First-principles data

WC predicts that MgCdSSe (R3m) has a me* of 0.15 m₀.